Task: estimate the harmonic transition-state theory on rev-vdW-DF2 result for the cyclo[CH(SiI3)CHCHCHCH](a) → Cp(a) + SiI3(a) step on a NiSi2(111) slab with Si termination (remark: this method missed its lab check on barriers; a lower path, on which other bonds change too, may exist).
Answer: log10 of the forward rate constant in s⁻¹ (200 °C) -0.4, log10 of the forward rate constant in s⁻¹ (300 °C) 2.3, log10 of the forward rate constant in s⁻¹ (400 °C) 4.1, log10 of the backward rate constant in s⁻¹ (300 °C, per site at unit coverages) -2.6 and log10 of the reaction probability per collision from the gas (300 °C) -3.4

Task: estimate the harmonic transition-state theory on optB88-vdW//rev-vdW-DF2 result for the reaction Ru(C2H5)Cp(CO)2* → Ru(CH3CH)Cp(CO)2* + H* on Ru(0001) precovered with 3.8 NH per nm² (1.59 nm² cell) (remark: the same calculation in rev-vdW-DF2 missed its lab check on clean surfaces' barriers; may be too fast, as any rise to the separated fragments isn't counted).
Answer: log10 of the forward rate constant in s⁻¹ (200 °C) 7.0, log10 of the forward rate constant in s⁻¹ (300 °C) 8.2, log10 of the forward rate constant in s⁻¹ (400 °C) 9.0 and log10 of the reaction probability per collision from the gas (300 °C, if the layer doesn't block it) 0.0

Q: What does harmonic transition-state theory on rev-vdW-DF2 give for H transfer from adsorbed cyclo[CH2CH2CH2CHCH2CH2CHCH] to the Ir(111) surface to form adsorbed cod (cod: 1,5-cyclooctadiene) (remark: this method missed its lab check on barriers)?
A: The log10 of the forward rate constant in s⁻¹ (200 °C) is 5.4, the log10 of the forward rate constant in s⁻¹ (300 °C) is 6.8, the log10 of the forward rate constant in s⁻¹ (400 °C) is 7.9 and the log10 of the backward rate constant in s⁻¹ (300 °C, per site at unit coverages) is 5.3.

Q: What does harmonic transition-state theory on optB88-vdW//rev-vdW-DF2 give for the bond scission of adsorbed CH4 that gives CH3* and H* on molybdenum (111) (remark: the same calculation in rev-vdW-DF2 missed its lab check on barriers)?
A: The log10 of the forward rate constant in s⁻¹ (200 °C) is 5.6, the log10 of the forward rate constant in s⁻¹ (300 °C) is 6.6, the log10 of the forward rate constant in s⁻¹ (400 °C) is 7.4, the log10 of the backward rate constant in s⁻¹ (300 °C, per site at unit coverages) is 4.9 and the log10 of the reaction probability per collision from the gas (300 °C) is -4.7.

Q: What does harmonic transition-state theory on optB88-vdW//rev-vdW-DF2 give for breakdown of CNC(CH2)NC already adsorbed on nickel (111) into CH2CNC* and CN* (remark: the same calculation in rev-vdW-DF2 missed its lab check on barriers)?
A: The log10 of the forward rate constant in s⁻¹ (200 °C) is -2.1, the log10 of the forward rate constant in s⁻¹ (300 °C) is 0.6, the log10 of the forward rate constant in s⁻¹ (400 °C) is 2.4 and the log10 of the backward rate constant in s⁻¹ (300 °C, per site at unit coverages) is 7.2.

Task: estimate the harmonic transition-state theory on r²SCAN+rVV10//rev-vdW-DF2 result for the bond scission of adsorbed CH3CH that gives CH2CH* and H* on rhodium (211) (remark: the same calculation in rev-vdW-DF2 missed its lab check on barriers; the slab's lower magnetic state isn't used).
Answer: log10 of the forward rate constant in s⁻¹ (200 °C) 10.3, log10 of the forward rate constant in s⁻¹ (300 °C) 10.7, log10 of the forward rate constant in s⁻¹ (400 °C) 11.0 and log10 of the backward rate constant in s⁻¹ (300 °C, per site at unit coverages) 7.5

Q: What does harmonic transition-state theory on rev-vdW-DF2 give for Al(CH3)2BrCl* + TaBr4* -> Ta(CH3)Br4* + Al(CH3)BrCl* on Al-terminated Al3Ta (110) (remark: this method missed its lab check on barriers; only an estimate, as no saddle converged)?
A: The log10 of the forward rate constant in s⁻¹ (200 °C, per site at unit coverages) is -7.6, the log10 of the forward rate constant in s⁻¹ (300 °C, per site at unit coverages) is -4.2, the log10 of the forward rate constant in s⁻¹ (400 °C, per site at unit coverages) is -1.7 and the log10 of the backward rate constant in s⁻¹ (300 °C, per site at unit coverages) is 0.9.

Task: estimate the harmonic transition-state theory on rev-vdW-DF2 result for MoCl* dissociation into Mo* and Cl* on the Si-terminated (10-11) surface of hexagonal MoSi2 (remark: this method missed its lab check on barriers).
Answer: log10 of the forward rate constant in s⁻¹ (200 °C) -1.5, log10 of the forward rate constant in s⁻¹ (300 °C) 0.9, log10 of the forward rate constant in s⁻¹ (400 °C) 2.7 and log10 of the backward rate constant in s⁻¹ (300 °C, per site at unit coverages) 7.8

Task: estimate the harmonic transition-state theory on optB88-vdW//rev-vdW-DF2 result for the reaction SiI2* → SiI* + I* on Cu(111) (remark: the same calculation in rev-vdW-DF2 missed its lab check on barriers; no saddle was found on the path).
Answer: log10 of the forward rate constant in s⁻¹ (200 °C) 13.0, log10 of the forward rate constant in s⁻¹ (300 °C) 13.1, log10 of the forward rate constant in s⁻¹ (400 °C) 13.1, log10 of the backward rate constant in s⁻¹ (300 °C, per site at unit coverages) 9.5 and log10 of the reaction probability per collision from the gas (300 °C) 0.0

Task: estimate the harmonic transition-state theory on RPBE//rev-vdW-DF2 result for the reaction Ti(NH2)* → Ti(NH)* + H* on N/Ti-terminated TiN(100) (remark: the barrier may be too low, as DFT didn't follow the whole path).
Answer: log10 of the forward rate constant in s⁻¹ (200 °C) 5.0, log10 of the forward rate constant in s⁻¹ (300 °C) 6.4, log10 of the forward rate constant in s⁻¹ (400 °C) 7.3 and log10 of the backward rate constant in s⁻¹ (300 °C, per site at unit coverages) 9.0

Q: What does harmonic transition-state theory on RPBE//rev-vdW-DF2 give for Ir(C2H5)(CO)3* → Ir(C2H4)(CO)3* + H* on Al/Ir-terminated IrAl(110)?
A: The log10 of the forward rate constant in s⁻¹ (200 °C) is 2.1, the log10 of the forward rate constant in s⁻¹ (300 °C) is 3.9, the log10 of the forward rate constant in s⁻¹ (400 °C) is 5.1 and the log10 of the backward rate constant in s⁻¹ (300 °C, per site at unit coverages) is 2.0.

Q: What does harmonic transition-state theory on optB88-vdW//rev-vdW-DF2 give for the reaction Ni(Me-amd)* → Ni(CH3NC(CH3)NCH2)* + H* on Al/Ni-terminated NiAl(110) (Me-amd: N,N'-dimethylacetamidinate) (remark: the same calculation in rev-vdW-DF2 missed its lab check on barriers)?
A: The log10 of the forward rate constant in s⁻¹ (200 °C) is 1.0, the log10 of the forward rate constant in s⁻¹ (300 °C) is 3.1, the log10 of the forward rate constant in s⁻¹ (400 °C) is 4.5 and the log10 of the backward rate constant in s⁻¹ (300 °C, per site at unit coverages) is 6.5.

Task: estimate the harmonic transition-state theory on rev-vdW-DF2 result for the reaction Ti(CH3CH(CH2)CH3)F3* + H* → TiF3* + CH3CH(CH3)CH3* on Al-terminated γ-TiAl(110) (remark: this method missed its lab check on barriers; a much lower path may exist).
Answer: log10 of the forward rate constant in s⁻¹ (200 °C, per site at unit coverages) 0.6, log10 of the forward rate constant in s⁻¹ (300 °C, per site at unit coverages) 2.9, log10 of the forward rate constant in s⁻¹ (400 °C, per site at unit coverages) 4.5 and log10 of the backward rate constant in s⁻¹ (300 °C, per site at unit coverages) 5.2

Task: estimate the harmonic transition-state theory on RPBE//rev-vdW-DF2 result for the reaction Ni(PF3)* → Ni* + PF3* on Ni/Si-terminated NiSi(111).
Answer: log10 of the forward rate constant in s⁻¹ (200 °C) 1.5, log10 of the forward rate constant in s⁻¹ (300 °C) 3.4, log10 of the forward rate constant in s⁻¹ (400 °C) 4.8 and log10 of the backward rate constant in s⁻¹ (300 °C, per site at unit coverages) 11.0

Task: estimate the harmonic transition-state theory on optB88-vdW//rev-vdW-DF2 result for the dissociation of adsorbed Al(CH3)3 into adsorbed Al(CH3)2 and CH3 on Al-terminated θ-CuAl2(001) with 6.8 preadsorbed CH3 per nm² (slab cell with a surface area of 1.46 nm²) (remark: the same calculation in rev-vdW-DF2 missed its lab check on clean surfaces' barriers; the surface itself rearranges; the layer rearranges into a higher form than its reference, and a lower one may exist).
Answer: log10 of the forward rate constant in s⁻¹ (200 °C) -2.1, log10 of the forward rate constant in s⁻¹ (300 °C) 0.2, log10 of the forward rate constant in s⁻¹ (400 °C) 1.7, log10 of the backward rate constant in s⁻¹ (300 °C, per site at unit coverages) 8.5 and log10 of the reaction probability per collision from the gas (300 °C, if the layer doesn't block it) -11.7

Q: What does harmonic transition-state theory on rev-vdW-DF2 give for the splitting of SiF2CH3* into CH3* and SiF2* on the Mo5Si3(110) surface with silicon as the outermost layer (remark: this method missed its lab check on barriers)?
A: The log10 of the forward rate constant in s⁻¹ (200 °C) is 1.1, the log10 of the forward rate constant in s⁻¹ (300 °C) is 3.1, the log10 of the forward rate constant in s⁻¹ (400 °C) is 4.5 and the log10 of the backward rate constant in s⁻¹ (300 °C, per site at unit coverages) is 2.8.